Computed values

cadmium telluride (F-43m), 30° Shockley partial dislocation, 1/6⟨112⟩(111) slip system, line along ⟨110⟩, most stable core structure found, dipole array with a core–core distance of 22 Å; r²SCAN (remark: not checked against measurements); shortest Cd-Te bond (at the Te core): 2.76 Å; longest Cd-Te bond (at the Te core): 2.94 Å